bare W(110), ordered monolayer of the thiol C8H18S (R-SH → RS* + ½ H2, R = octyl), 3.54 molecules per nm², 1 per cell | BEEF-vdW on rev-vdW-DF2 geometries (remark: this kind of calculation missed its lab check; such changes were mostly too negative) | WF shift vs. uncoated substrate -1.72 eV
bare anatase TiO2(101), ordered monolayer of the carboxylic acid C8H8O2 (R-COOH → RCOO* + H*, R = benzyl, H* on a surface anion), 5.17 molecules per nm², 2 per cell | rev-vdW-DF2 (remark: this kind of calculation missed its lab check; such changes were mostly too negative) | work function shift ΔΦ on coating (vacuum-level step, excluding band bending) -0.80 eV
clean Cu(100), ordered monolayer of the amine C10H6F17N (R-NH2 → RNH2*, R = 1H,1H,2H,2H-perfluorodecyl), molecular coverage 2.25 nm⁻², 1 per periodic cell | rev-vdW-DF2 (remark: this kind of calculation missed its lab check; such changes were mostly too negative) | WF shift vs. uncoated substrate -0.98 eV
adsorbate-free rutile-type GeO₂(110), ordered monolayer of the phosphonic acid C10H6F17O3P (R-PO(OH)2 → RPO3H* + H*, R = 1H,1H,2H,2H-perfluorodecyl, H* on a surface anion), molecular coverage 2.24 nm⁻², 2 per periodic cell | optB88-vdW on rev-vdW-DF2 geometries (remark: this kind of calculation missed its lab check; sensitive to the slab's thickness; such changes were mostly too negative; protons moved, so the layer isn't quite the equation's product) | work function shift ΔΦ on coating (vacuum-level step, excluding band bending) -0.85 eV
clean Re(0001), ordered monolayer of the thiol C12H26S (R-SH → RS* + ½ H2, R = dodecyl), molecular coverage 4.36 nm⁻², 2 per periodic cell | BEEF-vdW on rev-vdW-DF2 geometries (remark: this kind of calculation missed its lab check; such changes were mostly too negative) | WF shift vs. uncoated substrate -1.52 eV
hydroxylated α-Al2O3(0001), with 15.3 bridging OH per nm², ordered monolayer of the silanetriol C6H7F9O3Si (O-H* + R-Si(OH)3 → O-Si(OH)2R* + H2O, R = 1H,1H,2H,2H-perfluorohexyl), 2.56 molecules per nm², 1 per cell | optB88-vdW on rev-vdW-DF2 geometries (remark: this kind of calculation missed its lab check; such changes were mostly too negative; the silanes aren't cross-linked) | work function shift ΔΦ on coating (vacuum-level step, excluding band bending) 0.86 eV
clean Ni(111), ordered monolayer of the carboxylic acid C13H26O2 (R-COOH → RCOO* + ½ H2, R = dodecyl), molecular coverage 3.85 nm⁻², 1 per periodic cell | r²SCAN+rVV10 on rev-vdW-DF2 geometries (remark: this kind of calculation missed its lab check; such changes were mostly too negative) | WF shift vs. uncoated substrate -1.24 eV
clean Nb(110), ordered monolayer of the phosphonic acid C8H19O3P (R-PO(OH)2 → RPO3H* + ½ H2, R = octyl), molecular coverage 5.21 nm⁻², 2 per periodic cell | r²SCAN+rVV10 on rev-vdW-DF2 geometries (remark: this kind of calculation missed its lab check; such changes were mostly too negative) | WF shift vs. uncoated substrate -2.72 eV